Simulation summary

LAK on r2SCAN geometries predicts that a Ga atom (bonded to 4 O; 2.64 Å from the defect) at an O vacancy (charge +2; the missing O was bonded to 1 In and 2 Ga; nearest metals Ga at 2.1 Å, In at 2.1 Å, Ga at 2.6 Å, Ga at 3.0 Å and In at 3.5 Å) in amorphous In-Ga-Zn-O (In:Ga:Zn = 1:4:1) (remark: such values missed their lab check; a learned potential made the glass) has a C_Q(⁷¹Ga) of 27.0 MHz.